First-principles data

We ran hybrid DFT (HSE06) on Zr2WSi6 (C222) (remark: doubtful: it includes the strain energy of another functional's geometry) and found that its heat of formation is -0.5 eV per atom.
We ran PET-OMAD-S (machine-learned potential) on Zn8SSe7 (P3m1) and found that its heat of formation is -0.7 eV per atom.
We ran r²SCAN+SOC on BaSrIn2N2 (Imma) and found that its heat of formation is -0.5 eV per atom.
We ran hybrid DFT (HSE06) on GaAlB2P4 (Pm) and found that its heat of formation is -0.3 eV per atom.
We ran hybrid DFT (HSE06) on Zr2Ni2Si (Immm) (remark: doubtful: it includes the strain energy of another functional's geometry) and found that its heat of formation is -0.7 eV per atom.
We ran DFT (r2SCAN) on Ba2CN2I2 (C2/m) and found that its heat of formation is -1.5 eV per atom.
We ran PET-MAD-S 1.6 (machine-learned potential) on RbLaIn2I6 (R3) and found that its heat of formation is -1.4 eV per atom.
When Al4BiAsSb2 (R3m) is calculated with DFT-LDA, the heat of formation is -0.2 eV per atom.
When Cs3LuBrCl5 (P1) is calculated with DFT (r2SCAN), the heat of formation is -2.4 eV per atom.
When Sc8Si5C (I-4) is calculated with MS-PBEl (remark: doubtful: it includes the strain energy of another functional's geometry), the heat of formation is -0.6 eV per atom.
We ran WC on InGaAsP (I2_12_12_1) and found that its heat of formation is -0.3 eV per atom.
When Ag4Si (Cmmm) is calculated with DFT-LDA, the heat of formation is 0.1 eV per atom.
When Zn2ZrN2 (P-3m1) is calculated with hybrid DFT (HSE06), the heat of formation is -0.6 eV per atom.
We ran WC on LiCu3TiSe4 (P-43m) and found that its heat of formation is -0.7 eV per atom.
We ran r²SCAN+SOC on Rb2Au6SiGe (R3m) and found that its heat of formation is -0.3 eV per atom.
When AlRhF6 (R-3) is calculated with WC, the heat of formation is -2.4 eV per atom.
We ran GAM on half-Heusler TiPtGe (F-43m) and found that its heat of formation is -0.4 eV per atom.
We ran LAK on LiTi2Ir3 (P4/mmm) (remark: doubtful: it includes the strain energy of another functional's geometry) and found that its heat of formation is -0.9 eV per atom.
We ran PET-OMat-S (machine-learned potential) on MoGe2C3 (P3m1) and found that its heat of formation is 0.5 eV per atom.
When InGa2Al2As5 (I-4m2) is calculated with PET-OMat-S (machine-learned potential), the heat of formation is -0.4 eV per atom.
When IrRhZnGa (F-43m) is calculated with MS2 (remark: doubtful: it includes the strain energy of another functional's geometry), the heat of formation is -0.5 eV per atom.
We ran optPBE-vdW on ZrTe3 (P21/m) and found that its heat of formation is -0.7 eV per atom.
We ran DFT (PBEsol) on double perovskite Ba2ScTaO6 and found that its heat of formation is -3.3 eV per atom.
When Fr2Li3Br5 (C2/m) is calculated with r²SCAN+D3(BJ)-ATM, the heat of formation is -2.0 eV per atom.